[PET-OMat-S (machine-learned potential)] tetragonal Ta8Ge (#139): V/N = 18.0 Å³ per atom
[DFT-PBEsol] rhombohedral GaHfS2 (#166): ΔE_f = -1.06 eV/atom
[DD-RSH-CAM] trigonal Al4Ga2P5As (#156), (0001) in-plane biaxial strain of -4.5%, no out-of-plane cell relaxation: photon energy at which the absorption coefficient reaches 10 μm⁻¹ = 4.085 eV, 589 nm reflectivity = 24.56 %, refractive index at 589 nm = 2.965, extinction coefficient k at 589 nm = 0.000, refractive index at 193 nm = 2.301, extinction coefficient k at 193 nm = 3.234
[r²SCAN-L] orthorhombic Al7InN2P6 (#25), -1.2% strain applied along the [010] axis: V/N = 17.9 Å³ per atom
[DFT (r2SCAN)] monoclinic Mo4Ti (#12), under biaxial strain of +2% in the (010) plane: lattice constant a = 13.14 Å, b-axis lattice constant = 4.343 Å, lattice parameter c = 2.831 Å, mass density = 8.958 g/cm³, ⟨d_NN⟩ = 2.682 Å, smallest first-neighbour distance of titanium = 2.726 Å
[PET-OMat-S (machine-learned potential)] V4CrS4 (I4/m): elastic stiffness coefficient c44 = 103.0 GPa, ν_H = 0.234, longitudinal wave speed c_L in a polycrystal = 6.568 km/s, transverse wave speed c_T in a polycrystalline solid = 3.869 km/s, Debye temperature derived from elastic moduli = 529.8 K
[DFT (r2SCAN)] MgSnHfO4 (Imma): effective mass of electrons = 0.60 m₀
[DFT (r2SCAN)] monoclinic V2WO6 (#5), spin-polarized, FM: net spin moment = 0.44 μ_B/atom
[DFT-PBEsol] tetragonal ZnPb2MgTe4 (#82): V/N = 37.7 Å³ per atom
[mTASK] tetragonal CdPb4S3Se2 (#107): effective mass of electrons = 0.22 m₀
[MGGAC] monoclinic Zn2CaCs2S4 (#12) (remark: doubtful): hole effective mass (harmonic mean over directions) = 1.007 m₀
[DFT-PBEsol] orthorhombic Sn2AlAu4Ag (#25): mass density = 12.85 g/cm³, ⟨d_NN⟩ = 2.761 Å, lattice constant a = 4.900 Å, b-axis lattice constant = 6.479 Å, lattice parameter c = 4.722 Å, average Al-site bond length (12 nearest neighbors) = 2.969 Å
[DFT (r2SCAN)] V2GaB (P63/mmc), on the lattice of V2GaC: elastic stiffness coefficient c33 = 350.0 GPa, elastic stiffness coefficient c44 = 166.9 GPa, ν_H = 0.246, longitudinal wave speed c_L in a polycrystal = 7.649 km/s, transverse wave speed c_T in a polycrystalline solid = 4.441 km/s, Debye temperature derived from elastic moduli = 644.8 K
[DFT (r2SCAN)] monoclinic VBaO3 (#11): arithmetic mean of the Voigt and Reuss shear moduli = 32.70 GPa, Hill-averaged Young's modulus = 86.09 GPa, largest atomic spin magnetic moment = 0.806 Bohr magnetons, ν_H = 0.316, longitudinal wave speed c_L in a polycrystal = 5.145 km/s, transverse wave speed c_T in a polycrystalline solid = 2.667 km/s
[DFT (r2SCAN)] trigonal Ti2HfTe6 (#163) (remark: doubtful: it includes the strain energy of another functional's geometry): energy measured from that of the P-31m ordering with an unlike-pair fraction of 67% = -0.252 meV atom⁻¹
[SevenNet-0 (machine-learned potential)] Ru2Te3 (R-3): lowest zone-center optical phonon frequency (negative if imaginary) = 49.32 cm⁻¹
[SevenNet-l3i5+D3(BJ) (machine-learned potential)] trigonal H8TiP2F6 (#164): arithmetic mean of the Voigt and Reuss shear moduli = 8.69 GPa, Hill-averaged Young's modulus = 23.64 GPa, elastic stiffness coefficient c11 = 40.50 GPa, elastic stiffness coefficient c12 = 28.51 GPa, elastic stiffness coefficient c13 = 19.89 GPa, elastic stiffness coefficient c33 = 38.24 GPa
[DFT (LDA)] Mn2GeAl (P4/mmm) (remark: doubtful: it includes the strain energy of another functional's geometry): ΔE_f = -0.07 eV/atom
[mBEEF] monoclinic InGaY4N6 (#12): effective mass of electrons = 0.42 m₀
[SevenNet-0+D3(BJ) (machine-learned potential)] oxammite (C2H10N2O5), under biaxial strain of +2.4% in the (100) plane: E_strain = 1.697 meV atom⁻¹, average in-plane stress (σ_xx + σ_yy)/2 (tensile > 0) = 1.362 GPa
[HISS] hexagonal Fe6PtCo (#187) (remark: not the ground state): net spin moment = 2.69 μ_B/atom
[DFT-PBEsol] Rb2GeBr2I2 (I4/mmm): ΔE_f = -1.29 eV/atom
[DFT (r2SCAN)] hexagonal La3O (#182): lowest zone-center optical phonon frequency (negative if imaginary) = 41.69 cm⁻¹
[hybrid DFT (HSE06)] orthorhombic Nb4N3 (#65) (remark: doubtful: it includes the strain energy of another functional's geometry): ΔE_f = -1.09 eV/atom
[PBEsol+SOC] tetragonal NiMnTa2 (#123): electronic DOS in a window of about ±0.2 eV centered on the Fermi energy = 0.949 states/eV per atom
[DFT (LDA)] tetragonal CrInFCl2 (#123), spin spiral, turn angle 120°: computed E_g = 0.00 eV
[DFT (r2SCAN)] hexagonal CaBaAsH (#186): arithmetic mean of the Voigt and Reuss shear moduli = 16.30 GPa, Hill-averaged Young's modulus = 41.89 GPa, elastic stiffness coefficient c11 = 62.06 GPa, elastic stiffness coefficient c12 = 26.62 GPa, elastic stiffness coefficient c13 = 26.03 GPa
[B1WC] triclinic Al4B2N2As3P (#1): computed E_g = 0.98 eV
[hybrid DFT (HSE06)] Pd8Sn2Bi (C2/m), -1.6% uniaxial strain along [100]: V/N = 16.9 Å³ per atom
[r²SCAN+D3(BJ)] 4Hb-TaS2, -3% strain applied along the [1-100] axis: lattice parameter c = 23.90 Å, mass density = 7.192 g/cm³, ⟨d_NN⟩ = 2.442 Å, smallest first-neighbour distance of sulfur = 2.442 Å, largest S–ligand distance in the first coordination shell = 2.472 Å, mean lateral strain ε_lat = 0.668 %; vs experimental value: unstrained TaS2 (4Hb, P63/mmc): a = 3.332, c = 23.62 Å; unstrained TaS2 (phase not stated): density 6.86 g/cm³
[DFT-PBEsol] tetragonal Co8W3Mn (#115), constrained to the NbW3Co8 lattice: electronic DOS in a window of about ±0.4 eV centered on the Fermi energy = 1.483 states/eV per atom, degree of spin polarisation around E_F = -22.15 %, largest atomic spin magnetic moment = 2.981 Bohr magnetons
[WC] orthorhombic PbMg2Se2Te (#36), constrained to the Mg2CdSe2Te lattice: hole effective mass (harmonic mean over directions) = 0.748 m₀